We ran r2SCAN+rVV10 on CF₄ on a β-Si₃N₄(0001) substrate with NH₂ and NH areal densities of 6.0 and 6.0 nm⁻², respectively (coverage 0.67 per nm², intact) and found that its shortest non-bonded adsorbate F to surface H distance is 2.49 Å and its maximum change in C–F bond length upon adsorption is -0.010 Å.